DFT results

r2SCAN run on PtAu2 (P-3m1) finished: cell volume per atom = 17 Å3/atom
r2SCAN run on Ta7N9 (P321) finished: cell volume per atom = 11 Å3/atom
r2SCAN+U run on CrMoO4 (P21/c) finished: cell volume per atom = 11 Å3/atom
r2SCAN run on Ca3O(CO4) (Cmcm) finished: cell volume per atom = 11 Å3/atom